Calculated properties

Within r²SCAN on HSE06 geometries, a nearest-neighbor N_Si–Au_Si pair in c-silicon (charge -1, spin 1/2, about Cs symmetry, nucleus: Si with 4 Si at 2.31 to 2.36 Å, 3.83 Å from the atom with the most spin, mean of 2 alike) (remark: the isotropic part lacks core polarization) is found to have a Si-29 contact hyperfine constant of -22.7 MHz and an axial component b of the ²⁹Si hyperfine tensor (A∥ = a + 2b) of -2.71 MHz. Within hybrid DFT (HSE06), the C_Si defect in alpha-quartz silicon dioxide (charge -1, spin 1/2, about C1 symmetry, nucleus: Si with 4 O at 1.60 to 1.63 Å, 2.9 Å from the atom with the most spin) (remark: this charge is never the stable one; the isotropic part lacks core polarization) is found to have a Si-29 contact hyperfine constant of -60.4 MHz and an axial component b of the ²⁹Si hyperfine tensor (A∥ = a + 2b) of -4.02 MHz. Within r²SCAN on HSE06 geometries, O on C's site next to O on C's site in 4H-SiC (P63mc) (4H polytype, charge +1, spin 1/2, on the hexagonal site of C and the hexagonal site of C, about C1 symmetry, nucleus: Si with 4 C at 1.87 to 1.88 Å, 3.01 Å from the atom with the most spin) (remark: this charge is never the stable one; the isotropic part lacks core polarization) is found to have a Si-29 contact hyperfine constant of -39.3 MHz and an axial component b of the ²⁹Si hyperfine tensor (A∥ = a + 2b) of -3.75 MHz. The Au_i defect in beta-silicon nitride (charge 0, spin 1/2, about C3h symmetry, nucleus: Si with 4 N at 1.73 Å, 6.06 Å from the atom with the most spin, mean of 6 alike) was studied in PBEsol on HSE06 geometries (remark: the isotropic part lacks core polarization), where its Si-29 contact hyperfine constant equals -1.38 MHz and its axial component b of the ²⁹Si hyperfine tensor (A∥ = a + 2b) equals -0.05 MHz.